According to GGA-PBEsol, LiAuSn2 (space group No. 164) (uniaxial [0001] strain of -1.5%) (remark: doubtful) has an E(ε) − E(0) of 0.989 meV per atom.
According to GGA-PBE, Ge3Si3N8 (space group No. 44) (uniaxial [100] strain of +2.25%) has an E(ε) − E(0) of 6.879 meV per atom and a uniaxial stress (tension positive) of 10.25 GPa.
At the GGA-PBE level, a two-dimensional (2D) nanosheet of Bi3AsSe6 (uniaxial ε = +1.2% along the shortest lattice translation) shows an E(ε) − E(0) of 0.715 meV per atom and a 2D uniaxial stress σ (positive in tension) of 0.737 N/m.
According to Tersoff (force field), GeSi5 (space group No. 12) (uniaxial [010] strain of -2%) has an E(ε) − E(0) of 3.566 meV per atom and a uniaxial stress (tension positive) of -2.771 GPa.
At the SevenNet-l3i5 (machine-learned potential) level, orthorhombic BaTiO3 (under biaxial strain of -1.2% in the (100) plane) shows an E(ε) − E(0) of 1.426 meV per atom and an average in-plane stress (σ_xx + σ_yy)/2 (tensile > 0) of -1.467 GPa.
At the MACE-MPA-0 (machine-learned potential) level, Ga2Al2SbAs3 (space group No. 8) (+2.25% equibiaxial strain in (010), other strain components zero) shows an E(ε) − E(0) of 11.09 meV per atom and an average in-plane stress (σ_xx + σ_yy)/2 (tensile > 0) of 3.000 GPa.
According to WC, SnSeN2S (space group No. 119) (uniaxial [110] strain of -1%) has an E(ε) − E(0) of 0.384 meV per atom and a uniaxial stress (tension positive) of -1.004 GPa.
According to GGA-PBE, 33R-SiC (uniaxial [1-100] strain of +1%) has an E(ε) − E(0) of 1.486 meV per atom and a uniaxial stress (tension positive) of 4.520 GPa.
At the GGA-PBEsol level, a sheet of W2MoS3Se3 (+3.6% uniaxial strain in its plane, at right angles to a shortest lattice vector, other dimensions held) shows an E(ε) − E(0) of 14.48 meV per atom and a 2D uniaxial stress σ (positive in tension) of 4.326 N/m.
According to MACE-MPA-0 (machine-learned potential), SnSiO4 (space group I41md) (+2.4% biaxial strain in the (001) plane) has an E(ε) − E(0) of 9.889 meV per atom and an average in-plane stress (σ_xx + σ_yy)/2 (tensile > 0) of 6.010 GPa.
At the GGA-PBEsol level, matlockite-type BaFI (space group No. 129) (+1.6% [100] uniaxial strain, lateral dimensions fixed) shows an E(ε) − E(0) of 1.010 meV per atom and a uniaxial stress (tension positive) of 0.925 GPa.
At the PET-OMat-S (machine-learned potential) level, PtNi2 (space group No. 10) (under biaxial strain of +1.5% in the (001) plane) shows an E(ε) − E(0) of 6.732 meV per atom and an average in-plane stress (σ_xx + σ_yy)/2 (tensile > 0) of 5.504 GPa.
At the PET-MAD-S 1.6 (machine-learned potential) level, Ca4PdO6 (space group No. 167) (under biaxial strain of -2.4% in the (0001) plane) shows an E(ε) − E(0) of 10.25 meV per atom and an average in-plane stress (σ_xx + σ_yy)/2 (tensile > 0) of -5.630 GPa.
At the GFN1-xTB (tight binding) level, WMoS2Se2 (space group No. 156) (under biaxial strain of -2.4% in the (0001) plane) (remark: doubtful: it relaxed to a cell whose proportions differ from the given one's by over 8%) shows an E(ε) − E(0) of 12.92 meV per atom and an average in-plane stress (σ_xx + σ_yy)/2 (tensile > 0) of -4.980 GPa.
At the GGA-PBEsol level, low quartz (SiO2) (+1% equibiaxial strain in (0001), other strain components zero) shows an E(ε) − E(0) of 0.497 meV per atom and an average in-plane stress (σ_xx + σ_yy)/2 (tensile > 0) of 0.763 GPa.
According to GGA-PBE, Pd3Pb2S2 (space group R-3m) (+1% uniaxial strain along [11-20]) has an E(ε) − E(0) of 0.284 meV per atom and a uniaxial stress (tension positive) of 0.418 GPa.